DFT results

Q: What does r2SCAN+rVV10 give for a (211) slab of orthorhombic thallium tin bromide (TlSn2Br5) (Pna2_1, No. 33)?
A: The surface energy per unit area is 0.2 J m⁻².